When tetragonal TaAs(103)/cubic SiGe(110) is calculated with r²SCAN+rVV10 (remark: this method failed a lab check: work of separation), the work of interfacial separation is 1.59 J m-2.

We ran r²SCAN+rVV10 on orthorhombic As2O5(100)/orthorhombic BiInO3(110) and found that its work of interfacial separation is 1.90 J m-2, its shortest nearest-neighbor distance across the interface is 1.75 angstrom and its interface dipole potential step ΔV is 2.14 eV.